First-principles data

crystal & case & functional & lowest optical phonon at the zone centre (negative if imaginary) [cm⁻¹] \\
\hline
marcasite ruthenium diphosphide & under biaxial strain of +3% in the (100) plane, other dimensions fixed & PBEsol & 186.1 \\